Computed values

Q: What does r2SCAN (CP2K, relaxed, arrangements: 3) give for Si migration along the Si⁰-Si³⁺-O path at the Si(001)/SiO2 interface under +3.2% strain (model A, entry 1, Si-Si bond length 2.39 Å, Si-O-Si bond angle 118°)?
A: The energy change in the hop is 1.56 eV.

Task: estimate the r2SCAN (VASP, relaxed) result for B for Si in the film (site 8, with 7 Ti and 1 Si as neighbours) at a contact of amorphous Ti0.50Si0.50 on Si, sample 1.
Answer: segregation energy from the bulk -0.57 eV, shift of the electron barrier 0.056 eV and volume added by the dopant -6.39 Å³

Task: estimate the r2SCAN (our DFT code, free layers: 2, k points: 12, layers: 4) result for O2 on Pd(111) at an oxygen coverage of 1/4 ML.
Answer: O2 dissociation barrier 0.76 eV, O2 dissociative adsorption energy -1.17 eV and work function before O2 arrives 5.79 eV

Q: What does r2SCAN (VASP, on a learned potential's structure, cutoff ev: 450, mesh ang: 45) give for a Σ19(331) grain boundary in Ir with O in hole 1?
A: The segregation energy per defect is -1.63 eV and the boundary energy is -0.18 J/m².

Q: What does r2SCAN (our DFT code, on a learned potential's structure, mesh ang: 32) give for a (11-24) ruthenium grain boundary (form 2) with both the spacious and the compressed lattice site vacant?
A: The segregation energy per defect is -1.42 eV and the boundary energy is 3.552 J/m².

Q: What does PET-MAD (a learned potential) give for a Σ7 twist (0001) grain boundary in Ru with O in hole 1 and S for its roomy atom?
A: The segregation energy per defect is -1.31 eV, the boundary energy is 0.15 J/m² and the excess volume is 0.478 Å.

Q: What does r2SCAN (CP2K, on a learned potential's structure, mesh ang: 28, transmission mesh ang: 130) give for the Cu Σ17(223) GB (configuration 2) with S substituting for Cu at the loose site?
A: The specific resistance is 0.548 fΩ m².

Task: estimate the r2SCAN (our DFT code, on a learned potential's structure, cutoff ev: 600, mesh ang: 56) result for a Σ5(310) grain boundary in Cu, second form, with C in hole 2.
Answer: segregation energy per defect -0.2 eV

Task: estimate the r2SCAN (our DFT code, on a learned potential's structure, cutoff ev: 500, lead ang: 28, mesh ang: 28, transmission mesh ang: 130) result for the Ir Σ11(113) grain boundary with Si substituted at the tight site.
Answer: specific resistance 1.085 fΩ m²

Q: What does DFT (r2SCAN) give for the S_Si impurity at film site 24 in wide sample 6 of the Si/a-Ti0.50Si0.50 interface (local coordination 7 Ti + 2 Si)?
A: The volume added by the dopant is -2.80 Å³, the energy left once the dopant is taken out is 0.00081 eV and the volume change left once the dopant is taken out, in size is 0.044 Å³.

Task: estimate the r2SCAN (VASP, relaxed) result for the aluminum dopant replacing silicon at site 1 of atomic plane 4 (coordinated by 4 Si) at the interface between silicon and amorphous Ti0.50Si0.50, sample 14.
Answer: segregation energy from the bulk -0.67 eV, shift of the electron barrier 0.546 eV and volume added by the dopant -0.632 Å³

Q: What does LDA (CP2K, unrelaxed, basis: double-ζ polarised, transmission mesh ang: 130) give for a Σ3(112) grain boundary in Ir with P at interstitial site 1?
A: The specific resistance is 0.631 fΩ m².